Calculated properties

r2SCAN predicts that ZrPbTl$_2$Se$_4$ (#15) has an elastic shear modulus of 22 GPa and a Young's modulus of 56 GPa.
r2SCAN predicts that Tm$_2$Si$_9$B$_{36}$C (#8) has an elastic shear modulus of 149 GPa and a Young's modulus of 348 GPa.
r2SCAN+rVV10 predicts that Cu$_8$Ge$_3$ (#12) has an elastic shear modulus of 45 GPa and a Young's modulus of 121 GPa.
r2SCAN predicts that PbCu2SiS4 (P3221, trigonal) has an elastic shear modulus of 27 GPa and a Young's modulus of 70 GPa.
r2SCAN gives RbC$_3$O$_3$ (#12) an elastic shear modulus of 9 GPa and a Young's modulus of 25 GPa.
r2SCAN predicts that TaZr$_3$N$_2$ (#11) has an elastic shear modulus of 107 GPa and a Young's modulus of 273 GPa.
r2SCAN+rVV10 predicts that BaLiP (#194) has an elastic shear modulus of 32 GPa and a Young's modulus of 77 GPa.
r2SCAN predicts that FeMn$_5$ (#65) has an elastic shear modulus of 52 GPa and a Young's modulus of 132 GPa.
r2SCAN+rVV10 gives MgHgZn2S4 (I-42m) an elastic shear modulus of 24 GPa and a Young's modulus of 65 GPa.
r2SCAN+U predicts that Sr16Co7ScNb8O48 (Fm-3m) has an elastic shear modulus of 114 GPa and a Young's modulus of 284 GPa.
r2SCAN+rVV10 gives Bi$_2$BaNa$_4$ (#166) an elastic shear modulus of 16 GPa and a Young's modulus of 38 GPa.
r2SCAN+rVV10 predicts that L12 AgAu3 (Pm-3m) has an elastic shear modulus of 27 GPa and a Young's modulus of 75 GPa.
r2SCAN+rVV10 gives CaSb2O6 (P42/mnm) an elastic shear modulus of 80 GPa and a Young's modulus of 208 GPa.
r2SCAN gives MoTaN (#129) an elastic shear modulus of 183 GPa and a Young's modulus of 462 GPa.
r2SCAN gives Ba3PtGa2 (Pnma) an elastic shear modulus of 8 GPa and a Young's modulus of 21 GPa.
r2SCAN predicts that AlInZnSe$_4$ (#82) has an elastic shear modulus of 22 GPa and a Young's modulus of 56 GPa.
r2SCAN predicts that tetragonal InAgSe$_2$ has an elastic shear modulus of 14 GPa and a Young's modulus of 37 GPa.
r2SCAN+rVV10 gives AlAc$_3$S$_6$ (#36) an elastic shear modulus of 22 GPa and a Young's modulus of 59 GPa.
r2SCAN predicts that NbTi$_2$C$_2$ (#15) has an elastic shear modulus of 128 GPa and a Young's modulus of 316 GPa.
r2SCAN gives NiAs-type FeSb an elastic shear modulus of 50 GPa and a Young's modulus of 122 GPa.
r2SCAN gives Sn$_5$Ba$_3$ (#63) an elastic shear modulus of 20 GPa and a Young's modulus of 50 GPa.
r2SCAN predicts that GaBe$_2$Ru$_2$ (#139) has an elastic shear modulus of 83 GPa and a Young's modulus of 219 GPa.
PBEsol predicts that AlIrLi$_2$ (#216) has an elastic shear modulus of 46 GPa and a Young's modulus of 121 GPa.
PBEsol predicts that Sc$_3$BiTe$_2$ (#71) has an elastic shear modulus of 34 GPa and a Young's modulus of 88 GPa.
PBEsol gives Cu$_3$AsTe$_4$ (#121) an elastic shear modulus of 20 GPa and a Young's modulus of 54 GPa.
r2SCAN+rVV10 predicts that CdC$_6$O$_4$N$_2$H$_2$ (#14) has an elastic shear modulus of 14 GPa and a Young's modulus of 35 GPa.
r2SCAN+rVV10 predicts that CdCa$_2$Se$_3$ (#9) has an elastic shear modulus of 6 GPa and a Young's modulus of 17 GPa.
r2SCAN predicts that YGd$_3$O$_6$ (#206) has an elastic shear modulus of 60 GPa and a Young's modulus of 158 GPa.
LDA predicts that VPd15B8 (Cm) has an elastic shear modulus of 47 GPa and a Young's modulus of 132 GPa.
r2SCAN predicts that Be2GeSiN4 (I-4) has an elastic shear modulus of 170 GPa and a Young's modulus of 407 GPa.
r2SCAN gives Au$_7$Pd$_5$ (#12) an elastic shear modulus of 39 GPa and a Young's modulus of 108 GPa.
r2SCAN+rVV10 gives AgHg2GaTe4 (I-4) an elastic shear modulus of 15 GPa and a Young's modulus of 40 GPa.